formula; space group; method; remark; intrinsic charge-carrier density (n_i, 300 K) [cm⁻³]; intrinsic charge-carrier density (n_i, 600 K) [cm⁻³]; intrinsic charge-carrier density (n_i, 900 K) [cm⁻³]
AuIn5S8; F-43m; r²SCAN + SOC; The undoped crystal's own electrons and holes change the coefficient by 10 μV/K or more up to 10²⁰ per cm³ at 300 K, up to 10²⁰ at 600 K and up to 10²¹ at 900 K, and the second set's often at heavier doping and lower temperature too. Those values, of which some even have their sign reversed, hang on the gap, and on giving electrons and holes the same relaxation time. r2SCAN usually makes a gap too narrow. HSE06 gives these bands a gap of 0.56 eV; 2.5e+18; 1.4e+19; 3.2e+19